DFT results

PtCo3La2As4 in P-4m2 was studied in r²SCAN, where its nearest neighbours (Co–As) equals 2.36 Å, its nearest neighbours (Pt–As) equals 2.55 Å and its nearest neighbours (La–As) equals 3.16 Å.
Within r2SCAN+U+rVV10, AgMn2I6 in P-31m is found to have a nearest neighbours (Mn–I) of 2.87 Å and a nearest neighbours (Ag–I) of 2.98 Å.